We ran optB86b-vdW on W₂MoSi₆(100) (space group C2/m) (17.8 Å film) (remark: doubtful: it includes the strain energy of another functional's geometry) and found that its γ_surf is 2.69 J m-2.

When the (112̄0) surface of AgAlTe₂ (silver aluminium telluride) (space group P3m1) (8.8 Å film) is calculated with PBE (remark: doubtful: it includes the strain energy of another functional's geometry), the γ_surf is 0.00 J m-2.

When the (111) surface of L12 TiCo3 (space group Pm-3m) (4.1 Å film) is calculated with SevenNet-l3i5 (machine-learned potential), the γ_surf is 1.90 J m-2.

When the (100) surface of orthorhombic MnCoSi (space group Pnma) (8.6 Å film) is calculated with LDA (remark: doubtful: it includes the strain energy of another functional's geometry), the γ_surf is 2.90 J m-2.

When the (10-10) surface of CoCu (space group P63/mmc) (6.4 Å film) is calculated with PBEsol, the γ_surf is 2.06 J m-2.

When Hf₂Al₃(100) (space group Fdd2) (4.7 Å film) is calculated with r2SCAN, the γ_surf is 1.89 J m-2.

We ran PBE on In₂Bi(112̄0) (space group P6̄m2) (13.6 Å film) (remark: doubtful: it includes the strain energy of another functional's geometry) and found that its γ_surf is 0.25 J m-2.

We ran PBE+D3 on Ca₂Au₂Pb(100) (space group P4/mbm) (7.8 Å film) (remark: doubtful: it includes the strain energy of another functional's geometry) and found that its γ_surf is 1.15 J m-2.

When HgMg₃S₂Se₂(112̄0) (space group P3m1) (6.2 Å film) is calculated with MACE-MPA-0 (machine-learned potential), the γ_surf is 0.39 J m-2.

We ran revPBE on TiCoCu₂(110) (space group Pmmm) (6.5 Å film) (remark: doubtful: it includes the strain energy of another functional's geometry) and found that its γ_surf is 1.73 J m-2.

When c-boron monoarsenide(110) (15.3 Å film) is calculated with PBE+D3(BJ) (remark: doubtful: it includes the strain energy of another functional's geometry), the γ_surf is 1.83 J m-2.

When A-type yttrium(III) oxide(0001) (space group P3̄m1) (11.8 Å film) is calculated with PET-OMAD-S (machine-learned potential), the γ_surf is 0.86 J m-2. Experiment gives Y2O3 (cubic, Ia-3) a mean surface energy of 1.66 J/m² (surface enthalpy).

When the (110) surface of TiVGe2Si2 (space group F222) (4.2 Å film) is calculated with r2SCAN (remark: doubtful: it includes the strain energy of another functional's geometry), the γ_surf is 1.33 J m-2.

We ran PBEsol on the (11-20) surface of TaNbC2 (space group P-6m2) (5.6 Å film) (remark: doubtful: it includes the strain energy of another functional's geometry) and found that its γ_surf is 2.37 J m-2.

When hcp osmium(101̄0) (11.9 Å film) is calculated with PBE, the γ_surf is 3.43 J m-2.

When the (100) surface of theta-Al2O3 (space group C2/m) (5.7 Å film) is calculated with PBE+D3(BJ) (remark: doubtful: it includes the strain energy of another functional's geometry), the γ_surf is 0.96 J m-2. Experiment gives Al2O3 (phase not stated) a mean surface energy of 0.905 J/m² (polycrystal).

When the (110) surface of VN (vanadium mononitride) (space group F4̄3m) (10.8 Å film) is calculated with PBEsol (remark: doubtful: it includes the strain energy of another functional's geometry), the γ_surf is 1.70 J m-2.

When CsTlClI(110) (space group P4mm) (14.1 Å film) is calculated with PBEsol (remark: doubtful: it includes the strain energy of another functional's geometry), the γ_surf is 0.10 J m-2.

We ran LDA on the (001) surface of MnP-type PdSi (space group Pnma) (6.0 Å film) and found that its γ_surf is 1.88 J m-2.

When the (11-20) surface of InGaNAs (space group R3m) (5.7 Å film) is calculated with PBE, the γ_surf is 0.65 J m-2.

When the (100) surface of TiO2-II (space group Pbcn) (4.5 Å film) is calculated with r2SCAN, the γ_surf is 1.36 J m-2. In the lab, TiO2 (rutile, P42/mnm) shows a mean surface energy of 2.2 J/m² (anhydrous surface).

When the (110) surface of cassiterite (stannic oxide) (10.1 Å film) is calculated with r2SCAN (remark: doubtful: it includes the strain energy of another functional's geometry), the γ_surf is 1.42 J m-2.

We ran LDA on MnZnSe₂(112̄0) (space group P3m1) (6.1 Å film) (remark: doubtful: it includes the strain energy of another functional's geometry) and found that its γ_surf is 0.54 J m-2.

When Ti₂CN(110) (space group P4/mmm) (4.2 Å film) is calculated with PBEsol, the γ_surf is 1.81 J m-2.

When ScZnInO₄(112̄0) (space group R3m) (6.8 Å film) is calculated with PBEsol, the γ_surf is 1.10 J m-2.

When ordered Ge₀.₅Si₀.₅O₂(110) (space group I4₁md) (6.5 Å film) is calculated with PBE+D3 (remark: doubtful: it includes the strain energy of another functional's geometry), the γ_surf is 1.14 J m-2.

We ran MACE-MPA-0 (machine-learned potential) on the (112̄0) surface of LaYO₃ (lanthanum yttriate) (space group P3m1) (9.5 Å film) and found that its γ_surf is 1.06 J m-2.

We ran r2SCAN on MoSiC₂(112̄0) (space group P3m1) (7.8 Å film) and found that its γ_surf is 2.04 J m-2.

When the (11-20) surface of Co3Ge2 (space group P-6m2) (7.7 Å film) is calculated with PBEsol, the γ_surf is 1.74 J m-2.

We ran LDA on LiBGeO₄(100) (space group I4̄) (4.6 Å film) (remark: doubtful: it includes the strain energy of another functional's geometry) and found that its γ_surf is 0.96 J m-2.

When CdHgSTe(112̄0) (space group P3m1) (4.3 Å film) is calculated with SevenNet-l3i5 (machine-learned potential), the γ_surf is 0.06 J m-2.

When the (110) surface of Co2PdNi (space group Pmmm) (8.3 Å film) is calculated with r2SCAN (remark: doubtful: it includes the strain energy of another functional's geometry), the γ_surf is 1.81 J m-2.